Computed values

We ran r²SCAN+rVV10 on a surface Ru atom (bonded to 9 Ru, and to Ti of the adsorbate; level with the adsorbate-free surface's top heavy atom) beside intact adsorbed TiF4 on bare Ru(0001) (coverage 0.99 per nm²) and found that its shortest Ru–Ru bond length is 2.57 Å, its d_max(Ru–Ru) is 2.82 Å and its ruthenium–titanium bond distance to the adsorbate is 2.47 Å.